- initially clean TiN(100) surface with F added to a coverage of 11.2 × 10¹⁴ cm⁻², recoil ejection of TiF from the surface, recoil group: whole TiF, direction: outward normal, Ti-N bonds to surface: 5, depth of group's Ti below highest atom: 1.76 Å, cell: 0.71 nm², temperature: 0 K: r2SCAN mean length of its Ti-N bonds to the surface (before the kick) 2.17 Å, Ti-F bond length within the group (before the kick) 1.75 Å, total Bader charge of the group (before the kick) 1.48 e, Bader charge of the kicked Ti (before the kick) 2.04 e, mean Bader charge of the N bonded to it (before the kick) -1.64 e